Computed values

compound	space group	case	expt.	functional	remark	γ_surf [J/m^2]
ClHNa2	No. 166	(11-20)-oriented surface, thickness t = 5.6 Å	-	PET-MAD-S 1.6 (machine-learned potential)	-	0.43
ferroelectric orthorhombic O2Zr	-	(100)-oriented surface, thickness t = 7.9 Å	O2Zr (monoclinic, P21/c): mean surface energy 2.9 J/m² (surface enthalpy, hydrated surface, averaged over facets, calorimetry on nanoparticles)	SevenNet-0 (machine-learned potential)	-	1.00
zinc-blende AlN	-	(110)-oriented surface, thickness t = 15.6 Å	-	r2SCAN	-	2.52
Nb2C (niobium carbide)	No. 164	(11-20)-oriented surface, thickness t = 6.3 Å	-	PBE	-	3.04
Zn5S3Se2	R3m	(11-20) surface, 7.7 Å film	-	LDA	doubtful: it includes the strain energy of another functional's geometry	0.64
Ta2VC3 (tantalum vanadium carbide)	No. 71	(010)-oriented surface, thickness t = 6.5 Å	-	r2SCAN	-	1.56
B2 TiRu	Pm-3m	(110) surface, 10.9 Å film	-	PET-OMAD-S (machine-learned potential)	-	2.62
Fe2Co intermetallic	No. 69	(010)-oriented surface, thickness t = 4.0 Å	-	EAM (force field)	-	1.68